Computed values

1. LaNiBi (F4̄3m), compare: mixture: BEEF-vdW against the same mixture relaxed again BEEF-vdW decomposition energy ΔEd (compound minus competing-phase mixture) 10 meV per atom
2. calcite-type FeBO3 (R-3c), temperature: 300: Boltzmann equation in r2SCAN+U (remark: without scattering by spins) mean phonon thermal conductivity κph at 300 K calculated using r2SCAN with a Hubbard U correction 17.0 W/mK, minimum over directions of the lattice thermal conductivity κl at 300 K from Boltzmann transport using r2SCAN with a Hubbard U correction 15.95 W/mK, ratio of κph along the most conductive direction to that along the least conductive (300 K, Boltzmann equation, r²SCAN+U) 1.10
3. Sr₃NdGe₄O₁₂ (Im3̄m): r2SCAN+rVV10 shear modulus 123 GPa, tensile modulus 304 GPa
4. SnGe2O6 (P-31m), (10-11) surface: DFT-r2SCAN VBM depth below vacuum 7.69 eV
5. Na₂Sn₂S₃ (I2₁3), (301) surface: r2SCAN+rVV10 surface formation energy 0.49 J m-2
6. Mo₃O₇F₂ (Amm2), wavelength: 555, thickness: 200: DFT-r2SCAN reflectance contrast between polarisations at 555 nm 11 points
7. NaFePtO₄ (P2/m): r2SCAN+U bulk modulus K 81 GPa
8. Hg₂PtSnSe₄ (I4̄): r2SCAN+rVV10 formation energy from the elements -0.11 eV atom⁻¹
9. ScHf2ZrC3N (R3m), spin-orbit: if heavy: the bands' velocities (r2SCAN, with PBEsol's spin-orbit correction) unscreened free-carrier plasma energy (r2SCAN meta-GGA, any SOC correction included) 3.00 eV
10. Fe₃Ni (P4/mmm), (101) surface: DFT-r2SCAN work function φ 4.16 eV
11. BaMgGe (P4/nmm): r2SCAN, with independent particles film extinction coefficient at 193 nm 1.85, film refractive index at 193 nm 0.72
12. Sc2HfAu3 (P21/m): the RPA on the volume (on r2SCAN's orbitals) V_RPA 19.54 Å3/atom
13. BeGaNS (Pca2₁): DFT-r2SCAN κL along the highest-κ direction at 300 K (r2SCAN, BTE) 55.75 W/mK
14. cadmium diphosphide (CdP₂) (Pna2₁): DFT-r2SCAN bulk modulus K 62 GPa
15. BaAgP (P63/mmc): r2SCAN+rVV10 bulk modulus K 59 GPa
16. CaLaInO₂ (I4mm): DFT-r2SCAN average volume per atom 22.6 Å3/atom
17. PSe (P21/c): r2SCAN+rVV10 density ρ 3.46 g/cm3, E_compound − E_competing phases -24 meV per atom, cohesion energy 3.21 eV atom⁻¹
18. Sr₂PaP₃ (C2/m): DFT-r2SCAN bulk modulus K 65 GPa
19. In3AlGeSiAs4 (Cm): r2SCAN+rVV10 average volume per atom 25.4 Å3/atom
20. TlAg₂RhO₄ (P3̄1m), temperature: 300, grain: 50: DFT-r2SCAN κL along the highest-κ direction at 300 K (r2SCAN, BTE) 6.03 W/mK, κL (avg., isotopically pure, 300 K, r2SCAN-BTE) 5.45 W/mK, four-phonon contribution to the total scattering rate of heat-carrying phonons at 300 K (BTE, r2SCAN) 22.6 %, mean free path above which phonons carry half of the heat at 300 K (Boltzmann transport, r²SCAN) 40.9 nm, phononic thermal conductivity κph parallel to the crystallographic a axis at 300 K from the BTE at the r2SCAN level 6.03 W/mK, component of the lattice thermal conductivity tensor along b at 300 K (DFT-r2SCAN, BTE) 6.03 W/mK
21. ZnIn₂GeN₄ (I4̄2m), temperature: 300, grain: 20: Boltzmann equation in PET-MAD, on a structure that the potential relaxed and DFT didn't proportion of lattice thermal conductivity due to interband phonon tunnelling at 300 K (Boltzmann transport, machine-learned interatomic potential) 0.29 %, fractional four-phonon scattering rate Γ4/Γ_tot of heat-carrying phonons at 300 K from the Boltzmann transport equation (BTE) using an ML interatomic potential 4.5 %, cutoff MFP giving half of the total lattice thermal conductivity at 300 K by the BTE with a machine-learned force field 226.9 nm, lattice thermal conductivity along the a axis at 300 K from the Boltzmann transport equation with a machine learning interatomic potential 42.65 W/mK, κL along b at 300 K (BTE, MLIP) 42.65 W/mK, lattice contribution to the c-axis thermal conductivity at 300 K from Boltzmann transport theory with a machine learning potential (MLP) 43.97 W/mK
22. Pb₃WN₄ (I4̄3m): DFT-r2SCAN density ρ 10.23 g/cm3, E_compound − E_competing phases 433 meV per atom, cohesion energy 4.19 eV atom⁻¹
23. HfTaB₂ (Amm2): DFT-r2SCAN shear modulus 197 GPa, tensile modulus 466 GPa
24. LiNbO3-type zinc metatitanate: r2SCAN+U shear modulus 82 GPa, tensile modulus 217 GPa